Simulation summary

K2PbF4 (Pbam) by r²SCAN => Pugh's ductility index (B/G) 2.45, longitudinal sound velocity 3.39 km/s, transverse elastic wave velocity v_t 1.74 km/s, Debye velocity 1.95 km/s, Debye temp. 217 K, minimum lattice contribution to the thermal conductivity 0.53 W/m-K